According to DD-r2SCAN, the Mg–H complex (Mg_Al–H_i) in w-AlN (total magnetic moment 0 μB for q = 0 and 1 μB for q = -1, metastable configuration at q = -1) (remark: one charge is never the lowest (negative U); one vibration describes it poorly; such barriers missed their lab check, and real ones can be far lower) has a classical thermal barrier for electron capture from the 1D configuration-coordinate model, starting charge state 0 of 0.31 eV.
According to r2SCAN meta-GGA, the Mg–P complex (Mg_Si–P_Si) in quartz (SiO2) (P3221, trigonal) (net spin moment: 1 μB for charge -2, 0 μB for charge -3) (remark: one charge is never the lowest (negative U); the pair isn't bound at some charges; an unsure charge correction; one vibration describes it poorly; such barriers missed their lab check, and real ones can be far lower) has a classical thermal barrier for electron capture from the 1D configuration-coordinate model, starting charge state -2 of 0.71 eV, an electron capture barrier from Marcus theory (initial charge state -2) of 0.32 eV and an activation barrier for capture of a hole at charge -3, Marcus model of 0.96 eV.
According to DD-r2SCAN, Ag on Al's site in α-Al2O3 (R-3c) (net spin 1 μB at charge -1 and 0 μB at charge -2) (remark: from an extrapolated curve; such barriers missed their lab check, and real ones can be far lower) has a classical hole-capture energy barrier from the crossing of the configuration-coordinate curves, initial charge -2 of 1.91 eV.
At the DD-r2SCAN level, N on O's site next to Ta on Hf's site in monoclinic HfO2 (P21/c) (on the O site with 4 Hf neighbours at a mean 2.20 Å, net spin 0 μB at charge 0 and 1 μB at charge -1) (remark: from an extrapolated curve; such barriers missed their lab check, and real ones can be far lower) shows a classical thermal barrier for electron capture from the 1D configuration-coordinate model, starting charge state 0 of 0.02 eV.
According to HISS, the Be–Sc complex (Be_Ga–Sc_Ga) in wurtzite GaN (net spin moment: 1 μB for charge 0, 0 μB for charge -1) (remark: such barriers missed their lab check, and real ones can be far lower) has a classical thermal barrier for electron capture from the 1D configuration-coordinate model, starting charge state 0 of 1.94 eV.